Calculated properties

At the DFT (r2SCAN) level, an O atom (bonded to 3 Ga; 3.80 Å from the defect) at interstitial H (charge +1; as a hydroxyl; nearest metals Ga at 2.4 Å, Ga at 2.6 Å, In at 2.7 Å, Ga at 2.9 Å and Ga at 3.6 Å) in amorphous In-Ga-O with In:Ga = 1:5 (remark: such values missed their lab check; a learned potential made the glass) shows a ¹⁷O quadrupole coupling C_Q (eQV_zz/h) of 4.86 MHz and a quadrupole asymmetry parameter η of 0.67.

At the DFT (r2SCAN) level, an O atom (bonded to 2 In and 1 Ga at 1.83 to 2.21 Å) in amorphous InGaZnO_x (In/Ga/Zn molar ratio 2/2/1) (quenched structure 2, no defects) (remark: such values missed their lab check; a learned potential made the glass) shows a ¹⁷O quadrupole coupling C_Q (eQV_zz/h) of 5.38 MHz and a quadrupole asymmetry parameter η of 0.52.

According to LAK on r2SCAN geometries, an O atom (bonded to 2 Ga and 1 Zn; 3.48 Å from the defect) at interstitial H (charge +1; as a hydroxyl; nearest metals Ga at 2.4 Å, Zn at 2.5 Å, Zn at 2.7 Å, Zn at 2.7 Å and Zn at 3.2 Å) in low-density non-crystalline InGaZnO4 (mass density 4.75 g/cm³) (remark: such values missed their lab check; a learned potential made the glass) has a ¹⁷O quadrupole coupling C_Q (eQV_zz/h) of 4.46 MHz.

According to HSE06 on r2SCAN geometries, an O atom (bonded to 3 In and 1 Ga; 3.18 Å from the defect) at interstitial H (charge -1; as H on metal; nearest metals In at 1.7 Å, Ga at 2.9 Å, In at 3.0 Å, In at 3.4 Å and In at 3.4 Å) in amorphous InGaZnO_x (In/Ga/Zn molar ratio 3/1/2) (remark: such values missed their lab check; a learned potential made the glass; usually not the lowest form at this charge) has a ¹⁷O quadrupole coupling C_Q (eQV_zz/h) of -3.10 MHz.

According to LAK on r2SCAN geometries, an O atom (bonded to 2 In and 1 Ga; 3.39 Å from the defect) at interstitial H (charge -1; as a hydroxyl; nearest metals In at 2.7 Å, In at 2.7 Å, In at 2.9 Å, In at 3.0 Å and Ga at 3.0 Å) in amorphous InGaZnO_x (In/Ga/Zn molar ratio 3/1/1) (remark: such values missed their lab check; a learned potential made the glass; metals trap two of the electrons, and in HSE06 such forms are almost never as stable as charge +1) has a ¹⁷O quadrupole coupling C_Q (eQV_zz/h) of 3.91 MHz.

At the HSE06 on r2SCAN geometries level, an O atom (bonded to 3 Zn; 2.69 Å from the defect) at an O vacancy holding one H (charge +1; as H on metal; the missing O was bonded to 1 Ga and 3 Zn; nearest metals Ga at 1.8 Å, Zn at 1.9 Å, Zn at 2.4 Å, Zn at 3.0 Å and Zn at 3.2 Å) in amorphous Ga-Zn-O with Ga:Zn = 1:2 (remark: such values missed their lab check; a learned potential made the glass) shows a ¹⁷O quadrupole coupling C_Q (eQV_zz/h) of 5.30 MHz.

At the HSE06 on r2SCAN geometries level, an O atom (bonded to 1 In, 1 Ga and 1 Zn; 2.22 Å from the defect) at an O vacancy (charge +2; the missing O was bonded to 3 In and 1 Zn; nearest metals Zn at 2.1 Å, In at 2.2 Å, In at 2.8 Å, In at 2.9 Å and Ga at 3.1 Å) in amorphous InGaZnO_x (In/Ga/Zn molar ratio 2/1/1) (remark: such values missed their lab check; a learned potential made the glass; includes a lasting rearrangement of the glass) shows a ¹⁷O quadrupole coupling C_Q (eQV_zz/h) of 4.17 MHz.

At the DFT (r2SCAN) level, an O atom (bonded to 1 Ga and 2 Zn; 3.69 Å from the defect) at interstitial H (charge -1; as a hydroxyl; nearest metals Zn at 2.4 Å, Zn at 2.4 Å, Ga at 2.5 Å, Zn at 2.6 Å and Ga at 2.8 Å) in amorphous InGaZnO_x (In/Ga/Zn molar ratio 4/2/3) (remark: such values missed their lab check; a learned potential made the glass; it may ionize in a larger cell; metals trap two of the electrons, and in HSE06 such forms are almost never as stable as charge +1) shows a ¹⁷O quadrupole coupling C_Q (eQV_zz/h) of 3.96 MHz and a quadrupole asymmetry parameter η of 0.34.

At the HSE06 on r2SCAN geometries level, an O atom (bonded to 5 Zn; to 4 Zn without the defect; 2.64 Å from the defect) at an O vacancy (charge 0; the missing O was bonded to 1 In and 3 Zn; nearest metals Zn at 1.7 Å, In at 1.9 Å, Zn at 1.9 Å, Zn at 2.2 Å and Zn at 3.0 Å) in amorphous In-Zn-O with In:Zn = 1:3 (remark: such values missed their lab check; a learned potential made the glass; it may ionize in a larger cell) shows a ¹⁷O quadrupole coupling C_Q (eQV_zz/h) of -2.93 MHz.

According to HSE06 on r2SCAN geometries, an O atom (bonded to 3 In and 1 Ga; to 2 In and 1 Ga without the defect; 3.55 Å from the defect) at interstitial H (charge +1; as a hydroxyl; nearest metals In at 2.7 Å, Ga at 2.7 Å, In at 2.7 Å, Ga at 2.8 Å and In at 2.9 Å) in amorphous In-Ga-O with In:Ga = 1:1 (remark: such values missed their lab check; a learned potential made the glass; includes a lasting rearrangement of the glass) has a ¹⁷O quadrupole coupling C_Q (eQV_zz/h) of -2.40 MHz.

According to HSE06 on r2SCAN geometries, an O atom (bonded to 2 In, 1 Ga and 1 Zn; 2.47 Å from the defect) at interstitial H (charge -1; as H on metal; nearest metals Ga at 1.7 Å, In at 1.9 Å, Zn at 2.7 Å, In at 3.1 Å and Zn at 3.2 Å) in amorphous InGaZnO_x (In/Ga/Zn molar ratio 1/1/2) (remark: such values missed their lab check; a learned potential made the glass; usually not the lowest form at this charge) has a ¹⁷O quadrupole coupling C_Q (eQV_zz/h) of -2.43 MHz.

According to LAK on r2SCAN geometries, an O atom (bonded to 1 In, 1 Ga and 2 Zn; to 1 In, 1 Ga and 1 Zn without the defect; 3.08 Å from the defect) at an O vacancy holding two H (charge 0; as two H on metals; the missing O was bonded to 2 In, 1 Ga and 1 Zn; nearest metals Zn at 1.9 Å, In at 2.2 Å, Ga at 2.3 Å, In at 2.6 Å and Zn at 3.1 Å) in amorphous InGaZnO_x (In/Ga/Zn molar ratio 2/1/2) (remark: such values missed their lab check; a learned potential made the glass; includes a lasting rearrangement of the glass) has a ¹⁷O quadrupole coupling C_Q (eQV_zz/h) of 3.18 MHz.

According to DFT (r2SCAN), an O atom (bonded to 4 In; 2.63 Å from the defect) at interstitial H (charge -1; as a hydroxyl; nearest metals In at 2.5 Å, In at 2.7 Å, In at 2.7 Å, In at 2.7 Å and In at 2.8 Å) in amorphous In-Ga-O with In:Ga = 3:1 (remark: such values missed their lab check; a learned potential made the glass; it may ionize in a larger cell; metals trap two of the electrons, and in HSE06 such forms are almost never as stable as charge +1) has a ¹⁷O quadrupole coupling C_Q (eQV_zz/h) of 3.04 MHz and a quadrupole asymmetry parameter η of 0.56.

According to DFT (r2SCAN), an O atom (bonded to 3 In; 3.08 Å from the defect) at interstitial H (charge +1; as a hydroxyl; nearest metals In at 2.7 Å, In at 2.8 Å, In at 2.9 Å, In at 3.0 Å and In at 3.1 Å) in amorphous In-Ga-Zn oxide (In:Ga:Zn = 4:1:1) (remark: such values missed their lab check; a learned potential made the glass; includes a lasting rearrangement of the glass) has a ¹⁷O quadrupole coupling C_Q (eQV_zz/h) of 4.79 MHz and a quadrupole asymmetry parameter η of 0.62.

According to HSE06 on r2SCAN geometries, an O atom (bonded to 3 In and 1 Zn; 2.59 Å from the defect) at an O vacancy holding two H (charge +2; as one H on metal and a hydroxyl; the missing O was bonded to 2 In and 1 Zn; nearest metals Zn at 1.9 Å, In at 2.0 Å, In at 2.3 Å, In at 3.2 Å and In at 3.4 Å) in amorphous In-Zn-O with In:Zn = 1:1 (remark: such values missed their lab check; a learned potential made the glass) has a ¹⁷O quadrupole coupling C_Q (eQV_zz/h) of -2.62 MHz.

At the HSE06 on r2SCAN geometries level, an O atom (neighbours Ga at 1.88 Å (which has 5 O), Zn at 1.89 Å (3 O), Zn at 2.11 Å (4 O), In at 2.36 Å (6 O); 2.41 Å from the defect) at an O vacancy holding one H (charge +1; as H on metal; the missing O was bonded to 1 Ga and 3 Zn; nearest metals Zn at 1.7 Å, Zn at 1.9 Å, Zn at 2.1 Å, Ga at 2.7 Å and In at 3.5 Å) in amorphous InGaZnO_x (In/Ga/Zn molar ratio 1/2/1) (remark: such values missed their lab check; a learned potential made the glass; the sign means little, as η is near 1) shows a ¹⁷O quadrupole coupling C_Q (eQV_zz/h) of 2.94 MHz and a quadrupole asymmetry parameter η of 0.91.

According to HSE06 on r2SCAN geometries, an O atom (neighbours Zn at 1.91 Å (which has 4 O), Zn at 1.95 Å (3 O), Zn at 1.98 Å (4 O), In at 2.15 Å (6 O); 2.37 Å from the defect) at an O vacancy holding one H (charge -1; as H on metal; the missing O was bonded to 2 In and 2 Zn; nearest metals Zn at 1.9 Å, Zn at 2.0 Å, In at 2.2 Å, In at 2.4 Å and Zn at 3.3 Å) in amorphous In-Zn-O with In:Zn = 1:2 (remark: such values missed their lab check; a learned potential made the glass; it may ionize in a larger cell; metals trap two of the electrons, and in HSE06 such forms are almost never as stable as charge +1; the sign means little, as η is near 1) has a ¹⁷O quadrupole coupling C_Q (eQV_zz/h) of 2.55 MHz and a quadrupole asymmetry parameter η of 1.

At the DFT (r2SCAN) level, an O atom (neighbours In at 2.11 Å (which has 6 O), In at 2.20 Å (6 O), In at 2.22 Å (6 O), In at 2.58 Å (4 O); 2.79 Å from the defect) at an O vacancy holding one H (charge +1; as H on metal; the missing O was bonded to 3 In; nearest metals In at 2.0 Å, In at 2.1 Å, In at 2.8 Å, In at 3.3 Å and In at 3.7 Å) in amorphous In-Zn-O with In:Zn = 2:1 (remark: such values missed their lab check; a learned potential made the glass) shows a ¹⁷O quadrupole coupling C_Q (eQV_zz/h) of -1.61 MHz and a quadrupole asymmetry parameter η of 0.61.

According to LAK on r2SCAN geometries, an O atom (neighbours Zn at 1.93 Å (which has 4 O), Zn at 1.96 Å (4 O), Zn at 1.98 Å (3 O), Zn at 2.01 Å (4 O); 2.6 Å from the defect) at an O vacancy holding one H (charge +1; as H on metal; the missing O was bonded to 1 In and 3 Zn; nearest metals Zn at 1.7 Å, Zn at 1.9 Å, In at 2.2 Å, Zn at 2.5 Å and Ga at 3.6 Å) in amorphous InGaZnO_x (In/Ga/Zn molar ratio 1/1/4) (remark: such values missed their lab check; a learned potential made the glass) has a ¹⁷O quadrupole coupling C_Q (eQV_zz/h) of 1.61 MHz and a quadrupole asymmetry parameter η of 0.23.

According to HSE06 on r2SCAN geometries, an O atom (bonded to 3 Ga; 3.56 Å from the defect) at interstitial H (charge +1; as a hydroxyl; nearest metals Ga at 2.4 Å, Ga at 2.4 Å, Ga at 2.7 Å, Ga at 2.7 Å and Ga at 2.7 Å) in amorphous Ga2O3 (remark: such values missed their lab check; a learned potential made the glass) has a ¹⁷O quadrupole coupling C_Q (eQV_zz/h) of 6.58 MHz.

According to LAK on r2SCAN geometries, an O atom (bonded to 3 Ga; 3.53 Å from the defect) at interstitial H (charge -1; as a hydroxyl; nearest metals Ga at 2.3 Å, Zn at 2.8 Å, Ga at 3.0 Å, Ga at 3.1 Å and Ga at 3.1 Å) in amorphous Ga-Zn oxide (Ga:Zn = 5:1) (remark: such values missed their lab check; a learned potential made the glass; metals trap two of the electrons, and in HSE06 such forms are almost never as stable as charge +1) has a ¹⁷O quadrupole coupling C_Q (eQV_zz/h) of 4.97 MHz.

At the HSE06 on r2SCAN geometries level, an O atom (bonded to 4 In at 2.16 to 2.29 Å) in amorphous In-Ga-Zn oxide (In:Ga:Zn = 10:1:1) (defect-free, quenched sample 3) (remark: such values missed their lab check; a learned potential made the glass) shows a ¹⁷O quadrupole coupling C_Q (eQV_zz/h) of -2.54 MHz.

According to LAK on r2SCAN geometries, an O atom (bonded to 2 In and 1 Ga at 1.80 to 2.09 Å) in amorphous InGaZnO_x (In/Ga/Zn molar ratio 1/3/2) (quenched structure 4, no defects) (remark: such values missed their lab check; a learned potential made the glass) has a ¹⁷O quadrupole coupling C_Q (eQV_zz/h) of 4.05 MHz.

At the r2SCAN with semicore states level, an O atom (bonded to 1 In, 1 Ga and 2 Zn at 1.86 to 2.43 Å) in amorphous InGaZnO_x (In/Ga/Zn molar ratio 5/1/3) (quenched structure 1, no defects) (remark: such values missed their lab check; a learned potential made the glass) shows a ¹⁷O quadrupole coupling C_Q (eQV_zz/h) of -2.83 MHz.